Computed values

1. an isolated pair of neutral S and Sr atoms, lowest electronic state found, the interaction energy over the bare nuclei's repulsion: scalar-relativistic r²SCAN (remark: not checked against measurements) screening function of the repulsive pair potential at 0.5 Å 0.0681, screening function of the repulsive pair potential at 0.6 Å 0.0463, screening function of the repulsive pair potential at 0.7 Å 0.0336, screening function of the repulsive pair potential at 0.8 Å 0.0252, screening function of the repulsive pair potential at 0.9 Å 0.0190, screening function of the repulsive pair potential at 1 Å 0.0140